Calculated properties

Q: What does PBEsol give for the (211) surface plane of cubic Nb3W in Fm-3m, #225?
A: The surface energy is 2.96 J/m2.

Q: What does r2SCAN give for the (0001) surface plane of hexagonal Zr3Ta2Ge3 in P6_3/mcm, #193?
A: The surface energy is 2.09 J/m2.

Task: estimate the r2SCAN result for the (010) surface of Zn5Ga12O2N14 in Pnnm.
Answer: surface energy 1.10 J/m2

Q: What does r2SCAN give for the (201) surface plane of monoclinic Ti6Sn7O26 in P2_1/c, #14?
A: The surface energy is 1.45 J/m2.

Q: What does r2SCAN give for the (21-30) surface plane of hexagonal PdGaO2 in P6_3/mmc, #194?
A: The surface energy is 1.30 J/m2.

Q: What does r2SCAN give for the (112) surface of GeO2 in I41/amd?
A: The surface energy is 1.20 J/m2.

Task: estimate the r2SCAN result for the (0001) surface plane of trigonal RbAuZn in P-3m1, #164.
Answer: surface energy 0.26 J/m2

Q: What does r2SCAN+rVV10 give for the (01-18) surface of PbGeTe2 in R3m (remark: may be polar)?
A: The surface energy is 0.41 J/m2.

Task: estimate the r2SCAN result for the (10-10) surface plane of Nb4SiC3 MAX phase.
Answer: surface energy 1.99 J/m2

Task: estimate the r2SCAN+rVV10 result for the (112) surface plane of tetragonal Be2GeSe4 in I-4, #82.
Answer: surface energy 0.62 J/m2

Task: estimate the r2SCAN+rVV10 result for the (110) surface of BaTaO3 in Pm-3m.
Answer: surface energy 1.66 J/m2

Q: What does r2SCAN give for the (210) surface of BaNiO3 in Pn-3 (no spin) (remark: may be polar)?
A: The surface energy is 0.69 J/m2.

Task: estimate the r2SCAN result for the (010) surface plane of monoclinic Y2Mo4O15 in P2_1/c, #14.
Answer: surface energy 0.56 J/m2

Task: estimate the r2SCAN result for the (101) surface plane of orthorhombic CaLa3Rh4O14 in Pmna, #53.
Answer: surface energy 1.03 J/m2

Task: estimate the r2SCAN result for the (010) surface plane of monoclinic ZnGaGeN3 in Cc, #9.
Answer: surface energy 1.75 J/m2

Q: What does r2SCAN+rVV10 give for the (116) surface plane of tetragonal Cu3GeS4 in I-42m, #121?
A: The surface energy is 0.80 J/m2.

Task: estimate the r2SCAN result for the (10-11) surface of PbGe2O6 in P321.
Answer: surface energy 1.25 J/m2

Task: estimate the r2SCAN+rVV10 result for the (100) surface plane of triclinic ThGe4S6 in P-1, #2.
Answer: surface energy 0.15 J/m2

Task: estimate the r2SCAN result for the (103) surface plane of tetragonal BaFe2As2 (barium iron arsenide) in I4/mmm, #139.
Answer: surface energy 0.70 J/m2

Q: What does r2SCAN give for the (-111) surface of Ca4LaBiTa2O12 in P1?
A: The surface energy is 1.18 J/m2.

Task: estimate the r2SCAN+rVV10 result for the (10-2) surface plane of triclinic CsMoOBr3F2 in P-1, #2.
Answer: surface energy 0.13 J/m2

Task: estimate the r2SCAN result for the (30-2) surface plane of monoclinic Sc2S3 (discandium trisulfide) in C2/m, #12.
Answer: surface energy 0.53 J/m2

Q: What does r2SCAN give for the (0001) surface plane of hexagonal SiP (silicon monophosphide) in P6_3/mmc, #194?
A: The surface energy is 0.03 J/m2.

Task: estimate the PBEsol result for the (310) surface plane of A15 Ta3Sb.
Answer: surface energy 2.33 J/m2

Task: estimate the r2SCAN result for the (100) surface of Hf2TaPt6 in P4/mmm.
Answer: surface energy 2.34 J/m2

Task: estimate the r2SCAN result for the (10-11) surface plane of rhombohedral LuCu6Ta7O22 in R-3, #148.
Answer: surface energy 1.17 J/m2

Q: What does r2SCAN+U give for the (11-26) surface plane of hexagonal BaHfSe3 in P6_3/mmc, #194 (remark: perhaps lowered by a distortion)?
A: The surface energy is 0.49 J/m2.

Task: estimate the r2SCAN result for the (100) surface plane of cubic Rh2As in Fm-3m, #225.
Answer: surface energy 1.77 J/m2

Task: estimate the r2SCAN+U result for the (210) surface plane of pyrochlore-type tungstia.
Answer: surface energy 0.82 J/m2

Q: What does r2SCAN give for the (11-20) surface plane of rhombohedral B7O3N5 in R3m, #160?
A: The surface energy is 2.05 J/m2.

Q: What does r2SCAN give for the (001) surface plane of monoclinic Ca2Al3Si5 in Pm, #6?
A: The surface energy is 0.78 J/m2.

Task: estimate the r2SCAN result for the (010) surface plane of monoclinic HBO2 (metaboric acid) in Cc, #9.
Answer: surface energy 0.17 J/m2